With r2SCAN, we obtain for cubic Cr (Pm-3n, #223) a bulk modulus of 275 GPa. Experiment gives Cr (bcc, Im-3m) a bulk modulus of 162.9 GPa (300 K).
With r2SCAN, we obtain for trigonal KRhCdH6 (P312, #149) a mean electron effective mass of 0.88 m_e.